First-principles data

PBEsol (partly with r2SCAN force constants) + T-matrix and Boltzmann transport run on ZnInGaO4 (R3m), antimony substituting for gallium (Sb_{Ga}), ordered model, neutral, 1e20 defects/cm³, 300 K, relaxation-time approximation (remark: the same calculation in r2SCAN missed its lab check; the real, disordered material conducts heat much less well) finished: phonon mean free path (below which 50% of the heat is carried) = 140 nm